First-principles data

compound; space group; functional; result
Pd2Si; P-62m; LDA; magnetization M 0.0 μ_B/atom
monticellite (CaMgSiO4); Pnma; revTPSS; "elastic modulus C33 219 GPa; elastic modulus C44 60.7 GPa; elastic modulus C66 48.7 GPa"